compound & symmetry & functional & remark & mixing energy relative to Sr3Bi2 and Ba3Bi2 in the P-3m1 structure [meV atom⁻¹] \\
\hline
BaSr2Bi2 & P-3m1 & RPA@r2SCAN & doubtful: it includes the strain energy of another functional's geometry & -12.74 \\